BF$_{3}$ adsorbed on the fluorinated m-ZrO$_{2}$($\bar{1}$11) surface with a surface F density of 18.0 nm⁻² (adsorbed without dissociation, 0.75/nm²) was studied in r²SCAN+rVV10 (remark: the surface is metastable, as it has a lower form; a bond of the surface opens), where its shortest adsorbate–surface F–Zr distance equals 2.23 angstrom, its shortest adsorbate–surface B–F distance equals 1.56 angstrom and its largest change in B-F bond length on adsorption equals 0.152 angstrom.